- Pu1 Ru2 Si2 (Fmmm, #69), +1.2% biaxial strain in the (001) plane: MVS (remark: not the ground state) density of electronic states g(E) within roughly 0.4 eV on either side of the Fermi level 0.541 states/eV per atom, maximum local spin moment 4.882 Bohr magnetons
- Ag1 Cu6 Ni1 (Pmm2, #25): GGA-PBEsol density of electronic states g(E) within roughly 0.4 eV on either side of the Fermi level 0.470 states/eV per atom
- Al7 Co1 Nb2 Ti2 (Imm2, #44): TASK density of electronic states g(E) within roughly 0.4 eV on either side of the Fermi level 0.458 states/eV per atom, DOS spin polarization near EF -10.10 %, maximum local spin moment 1.674 Bohr magnetons
- Pb9 Si5 Sn2 (R3m, #160): BEEF-vdW (remark: doubtful) density of electronic states g(E) within roughly 0.4 eV on either side of the Fermi level 0.481 states/eV per atom